Simulation summary

Compound, Case, Functional, Remark, Result
amorphous SiO2 with 4.1 OH per nm², "reaction C6H4N3* + H2O → benzotriazole + OH* at a full inhibitor layer of benzotriazole (bound by benzotriazole + OH* → C6H4N3* + H2O; 2.1 per nm²), 1.45 nm² cell, gas at 10 Pa", transition-state theory on optB88-vdW//r²SCAN+rVV10, r2SCAN+rVV10 missed its lab check on layers' densities and losses; a higher saddle may lie on the way; one patch of a glass that a learned potential made; the slab has a lower form, Arrhenius activation energy of the reaction from the adsorbed state (250 °C) 0.64 eV; log10 of the rate constant of the reaction from the adsorbed state in s⁻¹ (250 °C) 6.5; log10 of the reverse rate constant in s⁻¹ (250 °C) 2.7; log10 of the reaction probability per collision (250 °C) -4.5
bare (0001) face of ruthenium, "reaction HfCp(NMe2)3 → C11H22HfN3* + H* (by C-H scission; HfCp(NMe2)3 = (cyclopentadienyl)tris(dimethylamido)hafnium) at a full inhibitor layer of HCOOH (bound by HCOOH → CHO2* + ½ H2; 7.6 per nm²), 1.57 nm² supercell, gas pressure 10 Pa", transition-state theory on r²SCAN+rVV10, "not checked against measurements; an unconfirmed saddle; the inhibitors move aside, over an unknown barrier; with estimated vibrations", Arrhenius activation energy of the reaction from the adsorbed state (250 °C) 0.94 eV; log10 of the prefactor of the reaction from the adsorbed state in s⁻¹ (250 °C) 8.4; log10 of the rate constant of the reaction from the adsorbed state in s⁻¹ (250 °C) -0.7; log10 of the reaction probability per collision (250 °C) -10.3